compound  case  method  remark  relative weight of the specified vibration in the band [%]
pristine Ru(0001)  band of the skeletal bend at CH2 bonded to C and two Ru (mixed with the symmetric Ru-C stretch of CH2 bonded to C and two Ru; one mode per cell) at the reacting site after the step Et* → CH2=CH2* + H* (earlier: Et is adsorbed alone), cell area 1.0 nm²  r²SCAN+rVV10  the product may have lower forms  42
α-cristobalite SiO2(101) surface with 4.9 single silanol groups per nm²  band of the Hf-O stretch of OH bonded to Hf (one mode per cell) at the reacting site after the step Hf-O-H* + AlMe3 → Hf-O-AlMe2* + CH4 (earlier: HfCl4 binds at O-H and loses Cl as HCl, then H2O replaces the grafted group's Cl with OH, releasing HCl (three times)), cell area 1.6 nm²  r²SCAN+rVV10  the product may have lower forms; less sure, as it couples to atoms that were held  32